film of BaS(100) (Fm-3m) on BaCeO3(010) (Pnma)
functional: r2SCAN+rVV10
work of separation: 1.31 J m-2
minimum atom–atom distance between film and substrate: 2.81 Å
interface dipole Δ: 1.16 eV

Y2O2(O2) (space group P31m)
functional: r2SCAN
epitaxial strain on silicon (111) at the optimal symmetry-conserving lattice match: 1.5 %
minimum matching area on Si(111) within 2% lattice mismatch: 39 Å²
ε_misfit for the best simple lattice match to Si(111) without symmetry breaking: 1.5 %
in-plane strain for the best simple epitaxial match to the silicon (111) substrate: 1.5 %

a-La0.7Al0.3O1.5 on 4H-SiC
functional: dielectric-dependent PBE0
remark: a learned potential made the glass
computed insulator bandgap E_g: 5.51 eV

K/Si(001) contact
functional: r2SCAN
interface energy per unit area: 0.140 J m-2